Ge interstitial in a-SiBCN with 8% H, most stable site in each amorphous cell, cell-averaged; DD-PBE0 on r2SCAN geometries (remark: not checked against measurements; the glass is a bond-switching model; the guest binds to a flaw of the glass in some cells; a charge between them is left out, as it didn't stay on the guest); transition level above valence band (+2/0) 1.66 eV
CCCC(CF)O* → CCCC(C)O* + F* step on the (101) face of Al/Cu-terminated θ-CuAl2; harmonic transition-state theory on optB88-vdW//rev-vdW-DF2 (remark: the same calculation in rev-vdW-DF2 missed its lab check on barriers; a lower minimum than the products' lies just after the saddle; the barrier may be far too high, as the top wasn't joined to the reactant; no saddle, as the path falls straight to the products); log10 of the backward rate constant in s⁻¹ (300 °C, per site at unit coverages) -10.2
monoclinic HfO2 (space group P21/c), Ba on Hf's site next to Ti on Hf's site, charge -1, spin 1/2, about C1 symmetry, nucleus: Hf with 7 O at 1.98 to 2.31 Å, 2.23 Å from the atom with the most spin; HSE (remark: this charge is never the stable one; the isotropic part lacks core polarization); isotropic ¹⁷⁷Hf hyperfine coupling a -17.9 MHz; axial ¹⁷⁷Hf hyperfine coupling b (A∥ = a + 2b) 0.58 MHz
clean (010)-oriented NiSi surface (Pnma convention, b shorter than a and c), C atom (bonded to 2 H, C and Zn) of intact adsorbed ZnEt2, coverage = 0.44/nm2; RPBE ΔSCF on r2SCAN+rVV10 geometries (remark: not checked against measurements; the thin slab distorts; the surface is metastable, as it has a lower form; at best metastable, as a reacted form is lower); core-level C 1s binding-energy shift (relative to C bonded to 2 H, C and Zn in gaseous ZnEt2, after adding the adsorbate-free surface's work function) -1.67 eV
missing O atom near the interface of an Al2O3 film on Al0.25Ga0.75N(0001), 3.1 Å deep in a-Al2O3 on Ga-face Al0.25Ga0.75N (0001), interface 1, 3 Al neighbours; HSE (remark: one site in one model; not converged with the cell's size; a lower structure may be missing; this method missed its lab check); effective correlation energy U (charge +1) -0.75 eV
a-In–Ga–Zn–O with cation ratio In:Ga:Zn = 1:1:4, Ga atom (bonded to 4 O at 1.82 to 1.91 Å), no defects, quench #6; r2SCAN with semicore states (remark: such values missed their lab check; a learned potential made the glass); quadrupole coupling C_Q of ⁷¹Ga 15.9 MHz
α-quartz GeO2 (space group P3121), Ga on Ge's site; DD-RSH-CAM (remark: this method missed its lab check on levels); classical barrier to nonradiative capture (electron capture at charge 0) 1.56 eV
zinc-blende ZnSe (space group F-43m), point defect Va_Zn, μ_tot(q = -1) = 1 μB, μ_tot(q = -2) = 0 μB; HSE (remark: such energies were too low in their lab check); vertical emission energy if radiative (electron capture at charge -1) 1.44 eV; vertical photoionization energy (hole release from charge -1) 0.99 eV
amorphous Al2O3 with 7.2 F atoms/nm², Si atom (bonded to 2 N and 2 C) of intact adsorbed SiMe2(NMe2)2, coverage = 0.90/nm2; r2SCAN ΔSCF on r2SCAN+rVV10 geometries (remark: its lab check passed, but had no case like this; one small patch, and a learned potential made the glass; the surface is metastable, as it has a lower form); core-level Si 2p3/2 binding energy (from the vacuum level of the adsorbate-free surface, calibrated to one measured line) 108.47 eV
outward diffusion of F at the N-terminated ε-TaN(10-11) surface, F coverage 4.8 nm⁻² (4 per cell), least strongly bound atom, lowest-energy site at depth 2.15–4.3 Å → lowest-energy subsurface site at depth ≤ 2.15 Å, others stay on the surface; RPBE + harmonic transition-state theory on rescaled rev-vdW-DF2 geometries and vibrations (remark: not checked against measurements; the saddle leads to a state with a displaced host atom); log10 of the rate constant in s⁻¹ (200 °C) 3.1; log10 of the rate constant in s⁻¹ (300 °C) 4.8; log10 of the rate constant in s⁻¹ (400 °C) 6.1
zero-bias junction of FE Hf0.5Zr0.5O2(001) (Pca2_1) with N-terminated TiN(111) on both sides, ordered-alloy film 8 cation planes thick, rock-salt TiN strained to match it, abrupt single-domain model, polarization from the cubic fluorite reference, 1/2 fewer O per outermost cation at the top interface, P pointing toward the top interface; r2SCAN+rVV10 (remark: not checked against measurements; an electrode reconstructed); out-of-plane electric field in the film (negative if it opposes the polarization) 0.9 MV/cm
Sn at a Σ = 5 (001) twist boundary in fcc Ir, solute on the Ir site 1.2 Å away from the interface plane, boundary area of 0.74 nm² per solute atom; r²SCAN (remark: this method missed its lab check); segregation energy from a substitutional site in bulk Ir (negative if bound) -0.65 eV
clean anatase TiO2(101), surface Ti atom (bonded to 6 O, and to O of the adsorbate; 1.4 Å below the adsorbate-free surface's top heavy atom) beside adsorbed atomic O, coverage = 0.86/nm2; r2SCAN ΔSCF on r2SCAN+rVV10 geometries (remark: less sure for a transition metal in a compound); core-level Ti 2p3/2 binding-energy shift (relative to the substrate's own line) 0.19 eV; initial-state part of the Ti 2p3/2 shift (relative to the substrate's own line) 0.14 eV; final-state (screening) part of the Ti 2p3/2 shift (relative to the substrate's own line) 0.05 eV
Mo (space group Im-3m), gallium as a solute on the (110) face, non-reconstructed (5 4 -1) slab, steps ∥ [1-11], 11.5 Å terraces, 8.1 Å of step per Ga atom, E = 0 for Ga occupying a first-layer Mo lattice site at the terrace center; GGA-PBEsol (remark: not checked against measurements); site energy (in place of a step-edge Mo atom) -0.21 eV; site energy (in place of a top-layer Mo atom at the step's foot) 0.84 eV; site energy (attached to the step as an adatom, with the extra Mo atom at the bulk's energy) 0.02 eV; site energy (as an adatom on the terrace, with the extra Mo atom at the bulk's energy) 0.81 eV
wurtzite AlN (space group P6_3mc), Be_Al-Zn_Al complex, charge +1, spin 3/2, about Cs symmetry, nucleus: N with 3 Al at 1.90 to 1.93 Å and 1 Zn at 2.11 Å, 5.29 Å from the atom with the most spin; HSE (remark: a lower, rearranged state exists; a state with opposed spins is lower; the ground state is unsure); isotropic ¹⁴N hyperfine coupling a 4.79 MHz; axial ¹⁴N hyperfine coupling b (A∥ = a + 2b) 8.76 MHz; quadrupole coupling eQVzz/h of ¹⁴N 5.15 MHz; field-gradient asymmetry η 0.06; net spin on the atom (in its Voronoi cell) 0.557 electrons; net s spin on the atom (in its PAW sphere) 0.012 electrons
reaction Rh(acac)(cod)* → Rh(cyclo[CH2CH2CHCHCH2CHCHCH])(acac)* + H* on Rh(211) precovered with 11.2 H per nm², 1.78 nm² cell, acac: acetylacetonate, cod: 1,5-cyclooctadiene; rev-vdW-DF2 (remark: this method missed its lab check on clean surfaces' barriers; the clean surface was searched harder than the layer; it binds differently on the clean surface); energy of the transition state less that on the clean surface, both relative to the gas 1.88 eV